First-principles data

Au6Ga (#148)
functional: DFT-r2SCAN
ΔEf: -0.01 eV atom⁻¹

HgSH (#14)
functional: r2SCAN+rVV10
NN H–S separation: 1.35 angstrom
NN Hg–S separation: 2.46 angstrom

CsIr2Sb2 (#139)
functional: r2SCAN+rVV10
ΔEf: -0.37 eV atom⁻¹

Ba3CaOs2O9 (P-3m1)
functional: DFT-r2SCAN
AFM–PM transition temperature TN: 429 K
T_MFA: 799 K
Weiss constant θ: -949 K
magnon energy bandwidth: 162 meV
maximum magnon velocity: 60 km s⁻¹
lowest spin-wave speed c_min: 49 km s⁻¹

Rb2TlVCl6 (#11)
functional: r2SCAN+U+rVV10
Tl-site Vzz: -5.66 ×10²¹ V/m²
thallium electric field gradient (EFG) asymmetry parameter: 0.58
V-site Vzz: 7.44 ×10²¹ V/m²
vanadium electric field gradient (EFG) asymmetry parameter: 0.12
V quadrupolar coupling magnitude: 9.35 MHz
frequency of the uppermost V NQR line: 2.00 MHz

C16H16BrNO (#4)
functional: r2SCAN+rVV10
O-site Vzz: -14.9 ×10²¹ V/m²
oxygen electric field gradient (EFG) asymmetry parameter: 0.28
O quadrupolar coupling magnitude: 9.24 MHz
frequency of the uppermost O NQR line: 2.73 MHz
N-site Vzz: -6.52 ×10²¹ V/m²
nitrogen electric field gradient (EFG) asymmetry parameter: 0.41

VCrCoIr (Pmmm)
functional: DFT-r2SCAN
worst-axis resistivity scaling figure of merit ρ0 × λ: 22.4 ×10⁻¹⁶ Ω m²

Ti2Pt4Cu3 (#12)
functional: DFT-r2SCAN
CIELAB lightness: 80
a* value: 2
color parameter b*: 1
chroma (C*ab): 2

ordered BeI0.5Cl1.5 (#8)
functional: r2SCAN+rVV10
ΔEf: -1.41 eV atom⁻¹

Rb2CoPt2S4 (#12)
functional: r2SCAN+rVV10
ΔEf: -0.82 eV atom⁻¹

NbRu6Al5 (#71)
functional: DFT-r2SCAN
worst-axis resistivity scaling figure of merit ρ0 × λ: 15.8 ×10⁻¹⁶ Ω m²

HfNbIn2 (#123)
functional: DFT-r2SCAN
K0: 121 GPa

Y5Ga3 (P4/ncc)
functional: DFT-r2SCAN
Y 4d partial density of states at the Fermi level per eV per Y atom: 0.86
Ga 4s partial density of states at the Fermi level per eV per Ga atom: 0.019
Ga 4p partial density of states at the Fermi level per eV per Ga atom: 0.24

Mg3ZrIr4 (#229)
functional: DFT-r2SCAN
CIELAB lightness: 79
a* value: -2
color parameter b*: 0.00
chroma (C*ab): 2

CoCr3(PO4)4 (#6)
functional: r2SCAN+U
effective mass of holes in the c direction: 2.3 m_0
mh* (∥ a): 3.3 m_0
mh* along b: 16 m_0

TaW (#74)
functional: DFT-r2SCAN
elastic shear modulus: 91.6 GPa
tensile modulus: 245 GPa
transverse contraction ratio: 0.34
density: 18 g/cc
incompressibility K: 255 GPa
Ranganathan–Ostoja-Starzewski anisotropy index: 0.07

HfAuZn (#194)
functional: DFT-r2SCAN
bare conduction-electron plasma energy Ep: 4.93 eV
lowest unscreened intraband plasma energy over electric-field directions: 4.15 eV
lowest volume plasmon energy Ep: 13.19 eV
solar absorptance αs (opaque): 43 %
light transmittance τv of a 10 nm layer: 26 %
spectral width of the hyperbolic regime: 0.00 eV

Cs2Y2PaSe6 (#12)
functional: r2SCAN+rVV10
Se 4p orbital occupancy per atom: 4.7
selenium 4p band centre (filled states only, valence band top at zero): -3.06 eV

C2H8AgAsF6N2 (Pnma)
functional: r2SCAN+rVV10
average Ag Bader charge: 0.59 e
average C Bader charge: 0.35 e
average As Bader charge: 3.26 e
average N Bader charge: -1.09 e
average H Bader charge: 0.24 e
average F Bader charge: -0.71 e

La6BiAs5 (C2/m)
functional: DFT-HSE06
theoretical band-gap energy: 0.00 eV

NaUZrSe4 (#74)
functional: r2SCAN+rVV10
D(EF): 0.25 per eV per atom

HoNbO4 (C2/c)
functional: r2SCAN shifted to the HSE06 gap
refractive index extrapolated to infinite wavelength: 2.10
ε∞: 4.42
real refractive index (589 nm): 2.15
double refraction at long wavelengths: 0.112
birefringence at 589 nm: 0.122
V-number: 37

K4Co3F12 (#12)
functional: r2SCAN+U shifted to the HSE06 gap
theoretical absorption onset relative to the band gap: 1.32 eV
lowest photon energy with direct absorption coefficient α_dir ≥ 10 μm⁻¹: 4.93 eV
coefficient of direct absorption for 589 nm light: 0.00 per μm
ideal solar cell efficiency for a 0.5 μm thick absorber with direct absorption only: 0.1 %

orthorhombic perovskite NaMnF3
functional: r2SCAN+U
K0: 67 GPa